orthorhombic Y<sub>2</sub>NiZn<sub>3</sub> (space group Pmm2, No. 25); r2SCAN; mean Bader charge (Y) 1.65 e; mean Bader charge (Ni) -1.08 e; mean Bader charge (Zn) -0.74 e
tetragonal CsNa<sub>2</sub>SbO<sub>4</sub> (space group I-42m, No. 121); r2SCAN; quadrupole coupling size (Na) 4.04 MHz; highest NQR line (Na) 2.02 MHz; field gradient Vzz (Sb) -1.96 ×10²¹ V/m²; field gradient's asymmetry (Sb) 0.00; quadrupole coupling size (Sb) 25.7 MHz; highest NQR line (Sb) 7.71 MHz
Mg2Nb2MoO8 (space group C2/c); r²SCAN+U; effective density of valence states at 300 K 1.7e+20 per cm³; distance to the next valence band of its spin 0.03 eV; distance to the valence top of the other spin 1.81 eV
orthorhombic Y<sub>2</sub>Ni<sub>5</sub>Zn<sub>5</sub> (space group Pmmm, No. 47); r2SCAN; nearest neighbours (Ni–Ni) 2.44 Å; nearest neighbours (Ni–Zn) 2.46 Å; nearest neighbours (Y–Ni) 2.89 Å
monoclinic K<sub>2</sub>S<sub>2</sub>O<sub>7</sub> (space group C2/c, No. 15); r2SCAN; field gradient Vzz (K) 1.29 ×10²¹ V/m²; field gradient's asymmetry (K) 0.88; quadrupole coupling size (K) 1.89 MHz; highest NQR line (K) 1.06 MHz; field gradient Vzz (S) 7.90 ×10²¹ V/m²; field gradient's asymmetry (S) 0.11
Na3PrTb2Te6 (space group C2/m); r²SCAN+rVV10 shifted to the HSE06 gap (remark: 4f levels left out); calculated onset above band gap 1.01 eV; onset of direct absorption at 10 per μm 2.83 eV; direct absorption at 589 nm 0.00 per μm; efficiency of an ideal solar cell 0.5 μm thick by direct absorption 5.2 %
Sr3CeFe2O9 (space group P-3m1); r²SCAN+U; states at the Fermi level 0.069 per eV per atom
trigonal Sn<sub>2</sub>GeI<sub>6</sub> (space group P-31m, No. 162); r²SCAN + SOC; valence spin splitting 0.00 meV; valence spin splitting coefficient α 0.00 eV Å; conduction spin splitting 0.00 meV; conduction spin splitting coefficient α 0.00 eV Å
tetragonal ZrTi<sub>2</sub>InN (space group P4/mmm, No. 123); r2SCAN; absorption of a small sphere in water (400 to 700 nm) 13 μm²/μm³; absorption of a small sphere in water (700 to 1350 nm) 5.4 μm²/μm³
orthorhombic Ba<sub>2</sub>PtGa<sub>3</sub> (space group Fmmm, No. 69); r2SCAN; volume 27.9 Å³/atom
cubic ScNiPtZn (space group F-43m, No. 216); r2SCAN; absorption of a small sphere in water (400 to 700 nm) 23 μm²/μm³; absorption of a small sphere in water (700 to 1350 nm) 6.1 μm²/μm³
triclinic C<sub>18</sub>H<sub>20</sub>N<sub>4</sub>NiO<sub>6</sub> (space group P-1, No. 2); r²SCAN+rVV10; elastic constant (C11) 31.6 GPa; elastic constant (C12) 18.1 GPa; elastic constant (C13) 18.9 GPa; elastic constant (C22) 55.0 GPa; elastic constant (C23) 16.6 GPa; elastic constant (C33) 49.5 GPa
triclinic C<sub>12</sub>H<sub>30</sub>Cl<sub>2</sub>N<sub>2</sub>NiO<sub>6</sub> (space group P-1, No. 2); r²SCAN+rVV10; effective density of valence states at 300 K 5.5e+20 per cm³; distance to the next valence band of its spin 0.75 eV; distance to the valence top of the other spin 0.65 eV
monoclinic BaMgZn (space group P2<sub>1</sub>/c, No. 14); r2SCAN; unscreened plasma energy of free electrons 2.19 eV; least unscreened plasma energy over polarisations 1.96 eV; lowest plasmon 9.23 eV; plasmonic quality −ε1/ε2 at 633 nm 0.78; sunlight absorbed by an opaque piece 34 %; daylight through a 10 nm film 38 %
Ca4Al5Si6 (space group Cmc21); r2SCAN; bulk modulus 62 GPa
Rh2IrPt2 (space group Immm); r2SCAN; states at the Fermi level 1.31 per eV per atom
tetragonal BaCaMn<sub>2</sub>O<sub>5</sub> (space group P4/mmm, No. 123); r²SCAN+U shifted to the HSE06 gap; refractive index at long wavelengths 2.17; electronic permittivity 4.69; refractive index at 589 nm 2.26; birefringence at long wavelengths 0.158; birefringence at 589 nm 0.191; Abbe number 16
orthorhombic In<sub>2</sub>Pa<sub>2</sub>Se<sub>5</sub> (space group Cmce, No. 64); r²SCAN+rVV10; net moment 0.00 μB/atom
trigonal LaCrWO<sub>6</sub> (space group P-31c, No. 163); r²SCAN+U; sizes of spin moments (with spin-orbit coupling, Cr) 2.43 μB; net spin moment (with spin-orbit coupling) 3.00 μB per formula unit
orthorhombic RbGdZnTe<sub>3</sub> (space group Cmcm, No. 63); r²SCAN+rVV10; energy of formation -1.27 eV/atom
monoclinic CoPd<sub>2</sub>Se<sub>6</sub> (space group C2/m, No. 12); r²SCAN+rVV10; permittivity at 633 nm (ε1) 4.9; permittivity at 633 nm (ε2) 21
SbO2F (space group Cc); r2SCAN; nearest neighbours (Sb–O) 1.91 Å; nearest neighbours (Sb–F) 2.09 Å
cubic Ca<sub>3</sub>Co<sub>4</sub>Si<sub>4</sub> (space group I-43m, No. 217); r2SCAN; absorption of a small sphere in water (400 to 700 nm) 16 μm²/μm³; absorption of a small sphere in water (700 to 1350 nm) 7.4 μm²/μm³
monoclinic BiScSe<sub>3</sub> (space group P2<sub>1</sub>/m, No. 11); r²SCAN shifted to the HSE06 gap + SOC; refractive index at 589 nm (along b) 3.58; refractive index at 589 nm (at 37° from a) 3.70; refractive index at 589 nm (at 47° from c) 4.28
orthorhombic CsPrZnTe<sub>3</sub> (space group Cmcm, No. 63); r²SCAN+rVV10; field gradient Vzz (Cs) 2.15 ×10²¹ V/m²; field gradient's asymmetry (Cs) 0.78; quadrupole coupling size (Cs) 0.178 MHz; highest NQR line (Cs) 0.036 MHz; field gradient Vzz (Zn) -3.12 ×10²¹ V/m²; field gradient's asymmetry (Zn) 0.45
Zn2CoAsO6 (space group C2/c); r²SCAN+U; hole mass (at 3° from [101]) 2.5 m_e; hole mass (along b) 8.1 m_e; hole mass (at 24° from c) 11 m_e
SrDy2Al2O7 (space group I4/mmm); r2SCAN; electron mass (in the ab plane) 0.57 m_e; electron mass (along c) 0.65 m_e
monoclinic Tl<sub>3</sub>O(OH) (space group C2/m, No. 12); r²SCAN+rVV10; nearest neighbours (O–H) 0.97 Å; nearest neighbours (Tl–O) 2.32 Å
monoclinic Gd<sub>4</sub>Te<sub>3</sub>Se<sub>4</sub> (space group C2/m, No. 12); r²SCAN+rVV10; electron density of states mass 1.9 m_e; effective density of conduction states at 300 K 6.6e+19 per cm³; distance to the next conduction band of its spin 0.25 eV; hole mass 0.84 m_e; hole density of states mass 1.6 m_e; effective density of valence states at 300 K 5.2e+19 per cm³
InSbO4 (space group I41md); r2SCAN; field gradient Vzz (In) 11.5 ×10²¹ V/m²; field gradient's asymmetry (In) 0.53; quadrupole coupling size (In) 215 MHz; highest NQR line (In) 35.1 MHz; field gradient Vzz (Sb) 13.1 ×10²¹ V/m²; field gradient's asymmetry (Sb) 0.19
tetragonal Mg<sub>2</sub>Ir<sub>3</sub>PdSi<sub>4</sub> (space group P-4m2, No. 115); r2SCAN; plasma frequency 3.94 eV; rms Fermi velocity 5.15 ×10⁵ m/s; resistivity times mean free path 17.5 ×10⁻¹⁶ Ω m²; lowest plasma frequency 2.91 eV; highest plasma frequency 4.37 eV; resistivity times mean free path along best axis 14.2 ×10⁻¹⁶ Ω m²
orthorhombic WRhIr<sub>2</sub> (space group Ama2, No. 40); r2SCAN; reflectance (450 nm) 61 %; reflectance (550 nm) 61 %; reflectance (633 nm) 58 %; reflectance (650 nm) 58 %